Computed values

When a Ga-site vacancy (V_{Ga}) in Ga2AlSb3 (I-4m2) is calculated with r2SCAN+rVV10 with HSE06 band edges, the number of unpaired electrons per defect of charge -1 is 0.00, the number of unpaired electrons per defect of charge -2 is 1 and the number of unpaired electrons per defect of charge -3 is 0.00.
We ran r2SCAN with HSE06 band edges on C on the N site (C_{N}) in alpha-NaFeO2-type SrHfN2 (R-3m) (remark: further charges may be stable) and found that its number of unpaired electrons per defect of charge +3 is 0.00, its number of unpaired electrons per defect of charge 0 is 1 and its number of unpaired electrons per defect of charge -1 is 0.00.
We ran r2SCAN with HSE06 band edges on Co on the Cd site (Co_{Cd}) in Ca9CdO10 (C2/m) (remark: further charges may be stable) and found that its number of unpaired electrons per defect of charge +2 is 3, its number of unpaired electrons per defect of charge +1 is 4, its number of unpaired electrons per defect of charge 0 is 3 and its number of unpaired electrons per defect of charge -1 is 2.
When La on the Sr site (La_{Sr}) in Sr3B2S6 (C2/c) (on the 8f position with (x, y, z) = (0.16, 0.49, 0.59)) is calculated with r2SCAN with HSE06 band edges (remark: further charges may be stable), the number of unpaired electrons per defect of charge +1 is 0.00 and the number of unpaired electrons per defect of charge 0 is 1.
We ran r2SCAN with HSE06 band edges on Cl on the Se site (Cl_{Se}) in pyrite-type MgSe2 (remark: further charges may be stable) and found that its number of unpaired electrons per defect of charge 0 is 1 and its number of unpaired electrons per defect of charge -1 is 0.00.
When an Y interstitial (Y_{i}) in cubic yttrium oxide is calculated with r2SCAN with HSE06 band edges, the number of unpaired electrons per defect of charge +3 is 0.00 and the number of unpaired electrons per defect of charge +2 is 1.
When Cl on O's site in Sr2Ge3O8 (C2/m) (site 4i at 0.4 0 0.53) is calculated with r2SCAN with HSE06 band edges (remark: further charges may be stable), the number of unpaired electrons per defect of charge +1 is 0.00 and the number of unpaired electrons per defect of charge 0 is 1.
We ran r2SCAN with HSE06 band edges on O vacancy in SrCa(CO3)2 (Pmc21) (site 2b at 0.5 0.15 0.88) and found that its number of unpaired electrons per defect of charge +2 is 0.00, its number of unpaired electrons per defect of charge +1 is 1, its number of unpaired electrons per defect of charge 0 is 0.00, its number of unpaired electrons per defect of charge -1 is 1 and its number of unpaired electrons per defect of charge -2 is 0.00.
When Mn on Cu's site in NdCuS2 (P21/c) is calculated with r2SCAN with HSE06 band edges, the number of unpaired electrons per defect of charge +1 is 5 and the number of unpaired electrons per defect of charge 0 is 4.
We ran r2SCAN with HSE06 band edges on a Cu antisite on the As site (Cu_{As}) in KCu4AsS4 (P2_1) and found that its number of unpaired electrons per defect of charge -1 is 1, its number of unpaired electrons per defect of charge -2 is 0.00 and its number of unpaired electrons per defect of charge -4 is 0.00.
We ran r2SCAN with HSE06 band edges on Ti on the Al site (Ti_{Al}) in spodumene (LiAlSi2O6) and found that its number of unpaired electrons per defect of charge +1 is 0.00, its number of unpaired electrons per defect of charge 0 is 1, its number of unpaired electrons per defect of charge -1 is 2 and its number of unpaired electrons per defect of charge -3 is 0.00.
When a Te-site vacancy (V_{Te}) in Ba2CaTe3 (P-3m1) (2d (1/3, 2/3, z) with z = 0.86) is calculated with r2SCAN+rVV10 with HSE06 band edges (remark: further charges may be stable), the number of unpaired electrons per defect of charge +2 is 0.00, the number of unpaired electrons per defect of charge +1 is 1 and the number of unpaired electrons per defect of charge 0 is 0.00.
We ran r2SCAN with HSE06 band edges on a Zn-site vacancy (V_{Zn}) in ZnGaON (Pca2_1) and found that its number of unpaired electrons per defect of charge -1 is 1 and its number of unpaired electrons per defect of charge -2 is 0.00.
When a Te interstitial (Te_{i}) in Al2TeSe2 (I4_1md) is calculated with r2SCAN+rVV10 with HSE06 band edges, the number of unpaired electrons per defect of charge +2 is 0.00, the number of unpaired electrons per defect of charge 0 is 0.00, the number of unpaired electrons per defect of charge -1 is 1 and the number of unpaired electrons per defect of charge -2 is 0.00.
When a Zn-site vacancy (V_{Zn}) in clinopyroxene CaZnGe2O6 is calculated with r2SCAN with HSE06 band edges, the number of unpaired electrons per defect of charge +3 is 1, the number of unpaired electrons per defect of charge +2 is 0.00, the number of unpaired electrons per defect of charge +1 is 1, the number of unpaired electrons per defect of charge 0 is 0.00, the number of unpaired electrons per defect of charge -1 is 1 and the number of unpaired electrons per defect of charge -2 is 0.00.
When Mn on Zn's site in CsErZnSe3 (Cmcm) is calculated with r2SCAN+rVV10 with HSE06 band edges, the number of unpaired electrons per defect of charge +1 is 4, the number of unpaired electrons per defect of charge 0 is 5 and the number of unpaired electrons per defect of charge -1 is 4.
We ran r2SCAN with HSE06 band edges on Li on the Hg site (Li_{Hg}) in Hg2(AsO4)F (C2/c) (on the 8f position with (x, y, z) = (0.15, 0.39, 0.84)) (remark: further charges may be stable) and found that its number of unpaired electrons per defect of charge 0 is 1 and its number of unpaired electrons per defect of charge -1 is 0.00.
We ran r2SCAN with HSE06 band edges on C on the O site (C_{O}) in γ-yttrium disilicate (Wyckoff position 2a (0, 0, 0)) (remark: further charges may be stable) and found that its number of unpaired electrons per defect of charge +4 is 0.00, its number of unpaired electrons per defect of charge 0 is 2, its number of unpaired electrons per defect of charge -1 is 1 and its number of unpaired electrons per defect of charge -2 is 0.00.
We ran r2SCAN with HSE06 band edges on N on the O site (N_{O}) in 3R-AgRhO2 (remark: further charges may be stable) and found that its number of unpaired electrons per defect of charge 0 is 1 and its number of unpaired electrons per defect of charge -1 is 0.00.
We ran r2SCAN with HSE06 band edges on a S-site vacancy (V_{S}) in KNbS2 (P6_3/mmc) and found that its number of unpaired electrons per defect of charge 0 is 0.00 and its number of unpaired electrons per defect of charge -1 is 1.
We ran r2SCAN with HSE06 band edges on Zr on the La site (Zr_{La}) in La3CoWO6S3 (P6_3/m) (remark: further charges may be stable) and found that its number of unpaired electrons per defect of charge +1 is 0.00 and its number of unpaired electrons per defect of charge 0 is 1.
We ran r2SCAN+rVV10 with HSE06 band edges on Bi vacancy in BiSiTe3 (R-3) (remark: further charges may be stable; From another starting structure this defect rearranged the whole cell, so a lower form exists, its energies are upper limits, and its levels may be wrong) and found that its number of unpaired electrons per defect of charge -2 is 1 and its number of unpaired electrons per defect of charge -3 is 0.00.
When a Be-site vacancy (V_{Be}) in Ag2BeSiSe4 (I-4) is calculated with r2SCAN with HSE06 band edges (remark: further charges may be stable), the number of unpaired electrons per defect of charge 0 is 2, the number of unpaired electrons per defect of charge -1 is 1 and the number of unpaired electrons per defect of charge -2 is 0.00.
When Se on Br's site in Ta3SBr7 (Cm) (site 4b at 0.18 0.25 0.27) is calculated with r2SCAN+rVV10 with HSE06 band edges, the number of unpaired electrons per defect of charge +1 is 0.00, the number of unpaired electrons per defect of charge 0 is 1 and the number of unpaired electrons per defect of charge -1 is 0.00.
We ran r2SCAN with HSE06 band edges on Li on the Ca site (Li_{Ca}) in CaAlO(BO3) (Ccc2) (remark: further charges may be stable) and found that its number of unpaired electrons per defect of charge 0 is 1 and its number of unpaired electrons per defect of charge -1 is 0.00.
When N on the O site (N_{O}) in Zn4O(AsO4)2 (P2_1/c) (4e site (0.28, 0.18, 0.15)) is calculated with r2SCAN with HSE06 band edges, the number of unpaired electrons per defect of charge +1 is 2, the number of unpaired electrons per defect of charge 0 is 1 and the number of unpaired electrons per defect of charge -1 is 0.00.
We ran r2SCAN+rVV10 with HSE06 band edges on a Se interstitial (Se_{i}) in Mg4TeSe3 (R3m) (remark: further charges may be stable) and found that its number of unpaired electrons per defect of charge 0 is 0.00, its number of unpaired electrons per defect of charge -1 is 1 and its number of unpaired electrons per defect of charge -2 is 0.00.
We ran r2SCAN with HSE06 band edges on a N interstitial (N_{i}) in InGa7N8 (Cm) and found that its number of unpaired electrons per defect of charge +3 is 0.00, its number of unpaired electrons per defect of charge +2 is 1, its number of unpaired electrons per defect of charge 0 is 1 and its number of unpaired electrons per defect of charge -1 is 0.00.
We ran r2SCAN with HSE06 band edges on an O interstitial (O_{i}) in tetragonal erbium phosphate and found that its number of unpaired electrons per defect of charge +1 is 1, its number of unpaired electrons per defect of charge 0 is 0.00, its number of unpaired electrons per defect of charge -1 is 1 and its number of unpaired electrons per defect of charge -2 is 0.00.
We ran r2SCAN+rVV10 with HSE06 band edges on I on the Se site (I_{Se}) in GeAsSe (C2/m) (remark: further charges may be stable) and found that its number of unpaired electrons per defect of charge +1 is 0.00 and its number of unpaired electrons per defect of charge 0 is 1.
When N on the O site (N_{O}) in thortveitite (scandium disilicate) (4i site at (0.39, 0, 0.72)) is calculated with r2SCAN with HSE06 band edges (remark: further charges may be stable), the number of unpaired electrons per defect of charge +3 is 2, the number of unpaired electrons per defect of charge +2 is 1, the number of unpaired electrons per defect of charge +1 is 0.00, the number of unpaired electrons per defect of charge 0 is 1 and the number of unpaired electrons per defect of charge -1 is 0.00.
When a Bi-site vacancy (V_{Bi}) in BiSnSbO6 (P-31c) is calculated with r2SCAN with HSE06 band edges, the number of unpaired electrons per defect of charge -2 is 1 and the number of unpaired electrons per defect of charge -3 is 0.00.